Compound	Symmetry	Functional	Result
orthorhombic Ca-Ag-Au compound CaAg₂Au₁₀	Fmmm, No. 69	r2SCAN meta-GGA	spectral reflectance R(λ) at 450 nm 47 %; spectral reflectance R(λ) at 550 nm 65 %; spectral reflectance R(λ) at 633 nm 77 %; spectral reflectance R(λ) at 650 nm 78 %
trigonal AcGeO₆Pt	P312, No. 149	r2SCAN meta-GGA	germanium 4s occupation number per atom 0.6; centre of gravity of the occupied Ge 4s states with respect to the Fermi energy -7.52 eV; germanium 4p occupation number per atom 0.9; centre of gravity of the occupied Ge 4p states with respect to the Fermi energy -4.90 eV; oxygen 2p occupation number per atom 4.8; centre of gravity of the occupied O 2p states with respect to the Fermi energy -3.13 eV